Simulation summary

At the r²SCAN level, Ta2Co3NiSi4 [C222] shows a calculated density of 9.418 g/cm^3, a ⟨dNN⟩ of 2.317 angstrom, a cell parameter a of 5.067 angstrom, a unit cell dimension b of 9.749 angstrom, a unit-cell parameter c of 5.067 angstrom and a mean bond length between the Ta site and its 16 nearest neighbours of 2.903 angstrom.
At the r²SCAN level, Ba2Fe2O5 [P4/mmm] (remark: not the ground state) shows a calculated density of 6.035 g/cm^3, a ⟨dNN⟩ of 2.146 angstrom, a cell parameter a of 3.964 angstrom, a unit-cell parameter c of 8.165 angstrom and a mean bond length between the Fe site and its 5 nearest neighbours of 1.986 angstrom.
At the rev-vdW-DF2 level, InB3N2As2 [P-6m2] shows a calculated density of 3.844 g/cm^3, a ⟨dNN⟩ of 2.146 angstrom, a cell parameter a of 3.709 angstrom, a unit-cell parameter c of 11.79 angstrom and a mean bond length between the In site and its 5 nearest neighbours of 2.328 angstrom.
At the r²SCAN level, Pb3Mg3S2Se4 [Cm] shows a calculated density of 4.902 g/cm^3, a ⟨dNN⟩ of 2.592 angstrom, a cell parameter a of 15.89 angstrom, a unit cell dimension b of 4.259 angstrom, a unit-cell parameter c of 10.76 angstrom and a lattice parameter β (conventional cell) of 91.59 deg.
According to r2SCAN+D3(BJ), Ti2ZrSeTe5 [P3m1] has a calculated density of 6.107 g/cm^3, a ⟨dNN⟩ of 2.763 angstrom, a cell parameter a of 3.797 angstrom and a mean bond length between the Ti site and its 6 nearest neighbours of 2.727 angstrom.
According to r²SCAN, GeZrF6 [Cmme] has a calculated density of 4.256 g/cm^3, a ⟨dNN⟩ of 2.084 angstrom, a cell parameter a of 7.259 angstrom, a unit cell dimension b of 11.04 angstrom, a unit-cell parameter c of 5.411 angstrom and a mean bond length between the Ge site and its 6 nearest neighbours of 2.357 angstrom.
At the r²SCAN level, B5PBi2Sb2 [I-4m2] shows a calculated density of 7.024 g/cm^3, a ⟨dNN⟩ of 2.230 angstrom, a cell parameter a of 3.672 angstrom, a unit-cell parameter c of 26.18 angstrom and a mean bond length between the Bi site and its 4 nearest neighbours of 2.325 angstrom.
According to r²SCAN, Pd4AuAgSn4 [Pm] has a calculated density of 10.28 g/cm^3, a ⟨dNN⟩ of 2.704 angstrom, a cell parameter a of 5.637 angstrom, a unit cell dimension b of 4.491 angstrom, a unit-cell parameter c of 7.692 angstrom and a lattice parameter β (conventional cell) of 90.52 deg.
According to r2SCAN+rVV10, CdGe2O2Cl2 [C2/m] has a calculated density of 4.491 g/cm^3, a ⟨dNN⟩ of 2.182 angstrom, a cell parameter a of 12.46 angstrom, a unit cell dimension b of 3.499 angstrom, a unit-cell parameter c of 7.796 angstrom and a lattice parameter β (conventional cell) of 128.4 deg.
At the HSE level, NaClF6 [R-3] shows a calculated density of 2.682 g/cm^3, a ⟨dNN⟩ of 1.875 angstrom, a unit-cell parameter c of 6.488 angstrom and a mean bond length between the Na site and its 12 nearest neighbours of 2.779 angstrom.
According to GGA-PBEsol, SrCa3Zr2S4Te4 [Amm2] has a calculated density of 4.449 g/cm^3, a ⟨dNN⟩ of 2.772 angstrom, a cell parameter a of 6.882 angstrom, a unit cell dimension b of 6.883 angstrom, a unit-cell parameter c of 16.22 angstrom and a mean bond length between the Ca site and its 9 nearest neighbours of 3.335 angstrom.
According to r²SCAN, La3PbN2 [I4/mmm] has a calculated density of 7.282 g/cm^3, a ⟨dNN⟩ of 2.634 angstrom, a cell parameter a of 4.902 angstrom, a unit-cell parameter c of 12.37 angstrom and a mean bond length between the Pb site and its 22 nearest neighbours of 3.945 angstrom.
According to r²SCAN, ordered PbGe0.25Si1.75 [P3m1] has a calculated density of 5.688 g/cm^3, a ⟨dNN⟩ of 2.516 angstrom, a cell parameter a of 3.761 angstrom, a unit-cell parameter c of 26.17 angstrom and a mean bond length between the Pb site and its 4 nearest neighbours of 3.221 angstrom.
According to HSE, Ag2CdSiTe4 [I-4] has a calculated density of 5.668 g/cm^3, a ⟨dNN⟩ of 2.639 angstrom, a cell parameter a of 6.411 angstrom, a unit-cell parameter c of 12.36 angstrom and a mean bond length between the Cd site and its 4 nearest neighbours of 2.834 angstrom.
At the r²SCAN level, SrBF5 [Pmn2_1] shows a calculated density of 3.884 g/cm^3, a ⟨dNN⟩ of 1.724 angstrom, a cell parameter a of 4.839 angstrom, a unit cell dimension b of 8.124 angstrom, a unit-cell parameter c of 4.207 angstrom and a mean bond length between the Sr site and its 11 nearest neighbours of 2.671 angstrom.
According to r²SCAN, Co2PdPtNi5 [P-1] (P-1 order with 100% unlike pairs) has a calculated density of 11.20 g/cm^3, a ⟨dNN⟩ of 2.471 angstrom, a cell parameter a of 5.677 angstrom, a unit cell dimension b of 6.740 angstrom and a unit-cell parameter c of 6.765 angstrom.